Computed values

According to SevenNet-l3i5 (machine-learned potential), B19 TiPd (Pmma) (-3.6% uniaxial strain along [100], other dimensions held) has an energy relative to the unstrained cell of 14.68 meV/atom and a uniaxial stress, positive in tension of -8.636 GPa.

At the PET-MAD-S 1.6+D3(BJ) (machine-learned potential) level, Li₂HPS₄ (P1, no. 1) (-1% uniaxial strain parallel to [100]) shows an energy relative to the unstrained cell of 0.137 meV/atom and a uniaxial stress, positive in tension of -0.221 GPa.

According to PET-OMat-S (machine-learned potential), ZrW2NbC4 (C2/m) (+2.4% biaxial strain in the (001) plane) has an energy relative to the unstrained cell of 22.46 meV/atom and a mean in-plane stress, positive in tension of 12.80 GPa.

At the SevenNet-0 (machine-learned potential) level, ZrRuSi (Pnma) (+2.4% uniaxial strain along [001]) shows an energy relative to the unstrained cell of 2.391 meV/atom and a uniaxial stress, positive in tension of 1.914 GPa.

According to MACE-MPA-0 (machine-learned potential), AgGaTe2 (I-42d) (+1.5% biaxial strain in the (001) plane) has an energy relative to the unstrained cell of 1.625 meV/atom and a mean in-plane stress, positive in tension of 0.544 GPa.

At the MEAM (force field) level, B2 iron monoaluminide (+2% [110] uniaxial strain, lateral dimensions fixed) shows an energy relative to the unstrained cell of 3.127 meV/atom and a uniaxial stress, positive in tension of 3.949 GPa.

According to Stillinger-Weber (force field), wurtzite CdTe (P63mc) (+2.4% shear strain between [11-20] and [1-100]) has an energy relative to the unstrained cell of 0.961 meV/atom and a shear stress of 0.368 GPa.

At the rev-vdW-DF2 level, ruthenium tetroxide (C2/c, no. 15) ((001) biaxial strain, ε_∥ = +2%, ε_⊥ = 0) shows an energy relative to the unstrained cell of 0.105 meV/atom and a mean in-plane stress, positive in tension of 0.478 GPa.

At the SevenNet-0 (machine-learned potential) level, CoAg (R3̄m, no. 166) (+1.6% (0001) biaxial strain) shows an energy relative to the unstrained cell of 6.957 meV/atom and a mean in-plane stress, positive in tension of 4.548 GPa.

At the SevenNet-0 (machine-learned potential) level, UCu₂P₂O₁₀ (C2/m, no. 12) ((010) biaxial strain, ε_∥ = +3%, ε_⊥ = 0) shows an energy relative to the unstrained cell of 11.38 meV/atom and a mean in-plane stress, positive in tension of 4.171 GPa.

According to DFT (PBEsol), Ti4AlN3 (P63/mmc) (+3.6% shear strain between [1-100] and [11-20]) has an energy relative to the unstrained cell of 6.812 meV/atom and a shear stress of 5.479 GPa.

According to DFT (PBEsol), CuNiSbS3 (P212121) (+1% biaxial strain in the (001) plane, other dimensions held) has an energy relative to the unstrained cell of 1.256 meV/atom and a mean in-plane stress, positive in tension of 1.276 GPa.

According to r2SCAN meta-GGA, Mn4NiC2As (P-6m2) (+1.6% biaxial strain in the (11-20) plane) (remark: doubtful) has an energy relative to the unstrained cell of 2.616 meV/atom and a mean in-plane stress, positive in tension of 2.302 GPa.

At the MACE-MPA-0 (machine-learned potential) level, 4H-GeC (P63mc) (-1.5% uniaxial strain along [0001]) shows an energy relative to the unstrained cell of 3.050 meV/atom and a uniaxial stress, positive in tension of -5.331 GPa.

At the r²SCAN+D4 level, In₄Te₂SeS (R3m, no. 160) (+0.75% (0001) biaxial strain) shows an energy relative to the unstrained cell of 0.798 meV/atom and a mean in-plane stress, positive in tension of 0.527 GPa.

At the rev-vdW-DF2 level, Bi4Te4SeS (P2/m) (-0.75% uniaxial strain along [010]) shows an energy relative to the unstrained cell of 0.326 meV/atom and a uniaxial stress, positive in tension of -0.410 GPa.